DFT results

rev-vdW-DF2 gives the HfSi(210) surface reaction SiBr3N(CH3)2* → SiBr2N(CH3)2* + Br* (Si-terminated slab, cell edges b < c < a) (remark: this method missed its lab check; the saddle is mainly another motion than the bond's breaking) an energy barrier for the surface reaction from the adsorbed initial state of 0.13 eV and an E_a,app (from the gas-phase reactant) of -0.98 eV.
RPBE//rev-vdW-DF2 predicts that the reaction AlCpI2* → AlI2* + (Cp)* on Al-terminated NiAl(100) has an E_a,app (from the gas-phase reactant) of -1.78 eV.
r2SCAN gives an O atom (bonded to 2 In and 1 Ga; 3.75 Å from the defect) at an O vacancy holding one H (charge -1; as H on metal; the missing O was bonded to 3 In; nearest metals In at 1.7 Å, In at 1.8 Å, In at 2.2 Å, Zn at 3.1 Å and In at 3.2 Å) in non-crystalline InGaZnO4 (remark: such values missed their lab check; a learned potential made the glass; it may ionize in a larger cell; metals trap two of the electrons, and in HSE06 such forms are almost never as stable as charge +1) a ¹⁷O quadrupole coupling C_Q (eQV_zz/h) of 5.87 MHz and a η_Q of 0.66.
HSE06 predicts that F at an O vacancy near the interface of SiO2 with the polar faces of 4H-SiC (2.6 Å into the amorphous SiO2 from interface 1, the Si face, (0001), of 4H-SiC against SiO2) (remark: one site in one model; the passivant doesn't stay bonded at the defect; a nearby site is lower; a lower state of another sort isn't counted; not checked against measurements) has an E_b(F) at constant q = 0 (vs. free F atom, E_b > 0 means bound) of 4.77 eV.